First-principles data

* ScTaRuFe intermetallic (F-43m), substitutional Nb impurity at the Ta site (Nb_Ta), 1 out of 8: OFR2 (remark: doubtful) electronic DOS in a window of about ±0.4 eV centered on the Fermi energy 0.380 states/eV per atom
* Pd2CoCuIn8 intermetallic (I4/mmm): r²SCAN electronic DOS in a window of about ±0.4 eV centered on the Fermi energy 0.434 states/eV per atom
* Ta5B2P (Fmmm), neutral Ta vacancy (9-fold site), 32-atom cell: r²SCAN+SOC electronic DOS in a window of about ±0.4 eV centered on the Fermi energy 0.280 states/eV per atom
* Ca2HfIr3 intermetallic (P63/mmc), neutral Ca monovacancy (V_Ca), cell size N_atoms = 36: GGA-PBEsol electronic DOS in a window of about ±0.4 eV centered on the Fermi energy 0.630 states/eV per atom